Computed values

Calculations on Cmcm LaRh(010) on Pm-3m RbCaF3(100) with r2SCAN+rVV10 yield a shortest distance across of 2.58 Å and an interface dipole of 1.99 eV.